DFT results

anisotropic Eliashberg theory in PBEsol predicts that the yttrium iridium carbide YIrC [P213] has an anisotropic Eliashberg T_c of 1.5 K. anisotropic Eliashberg theory in PBEsol gives TiSeS [P-3m1] an anisotropic Eliashberg T_c of 1.3 K. anisotropic Eliashberg theory in PBEsol gives D019 InTi3 [P63/mmc] an anisotropic Eliashberg T_c of 0.0 K. anisotropic Eliashberg theory in PBEsol gives the Yb-Ir-In compound Yb2IrIn8 [P4/mmm] an anisotropic Eliashberg T_c of 0.0 K. anisotropic Eliashberg theory in PBEsol predicts that the Pb-Bi compound Pb3Bi [Cmcm] has an anisotropic Eliashberg T_c of 5.1 K. Experimentally, Pb0.75Bi0.25 (alloy, amorphous) has a superconducting temperature of 6.9 K (film). anisotropic Eliashberg theory in PBEsol gives L21 AlCu2Sc an anisotropic Eliashberg T_c of 0.0 K. anisotropic Eliashberg theory in PBEsol gives the Ca-Y-Rh compound CaYRh4 [F-43m] an anisotropic Eliashberg T_c of 0.5 K. anisotropic Eliashberg theory in PBEsol predicts that the yttrium beryllium bromide YBeBr [P-3m1] has an anisotropic Eliashberg T_c of 3.7 K. anisotropic Eliashberg theory in PBEsol gives the magnesium nickel arsenide MgNiAs [F-43m] an anisotropic Eliashberg T_c of 0.6 K. anisotropic Eliashberg theory in PBEsol predicts that Sc3BSb [Pm-3m] has an anisotropic Eliashberg T_c of 0.0 K. anisotropic Eliashberg theory in PBEsol gives the Cu-Zr-In compound Cu2ZrIn [Fm-3m] an anisotropic Eliashberg T_c of 0.0 K. anisotropic Eliashberg theory in PBEsol gives pyrite-type rhodium ditelluride an anisotropic Eliashberg T_c of 3.7 K. Experimentally, it has a superconducting temperature of 1.51 K (pyrite type, low-temperature modification). anisotropic Eliashberg theory in PBEsol predicts that the La-Yb compound La4Yb [R-3m] has an anisotropic Eliashberg T_c of 10.3 K. anisotropic Eliashberg theory in PBEsol gives TlPbSnTe3 [P3m1] an anisotropic Eliashberg T_c of 3.8 K. anisotropic Eliashberg theory in PBEsol predicts that Nb2CP [P63/mmc] has an anisotropic Eliashberg T_c of 0.6 K. anisotropic Eliashberg theory in PBEsol gives the calcium tin germanide Ca2SnGe2 [P4/mbm] an anisotropic Eliashberg T_c of 0.9 K. anisotropic Eliashberg theory in PBEsol predicts that the Ti-Al compound Ti2Al3 [Fdd2] has an anisotropic Eliashberg T_c of 0.0 K. anisotropic Eliashberg theory in PBEsol gives LiTc2B2 [P4/mbm] an anisotropic Eliashberg T_c of 0.0 K. anisotropic Eliashberg theory in PBEsol gives the Ra-Pt compound Ra2Pt [P-3m1] an anisotropic Eliashberg T_c of 0.0 K. anisotropic Eliashberg theory in PBEsol gives the beryllium antimonide BeSb2 [P-3m1] an anisotropic Eliashberg T_c of 0.0 K. anisotropic Eliashberg theory in PBEsol gives ThRuBi [F-43m] an anisotropic Eliashberg T_c of 15.2 K. anisotropic Eliashberg theory in PBEsol predicts that the Hf-Pd-Al compound Hf4PdAl [I422] has an anisotropic Eliashberg T_c of 5.3 K. anisotropic Eliashberg theory in PBEsol gives ThAs [Fm-3m] an anisotropic Eliashberg T_c of 0.0 K. anisotropic Eliashberg theory in PBEsol predicts that the Li-Zn compound Li5Zn4 [P-3m1] has an anisotropic Eliashberg T_c of 0.6 K.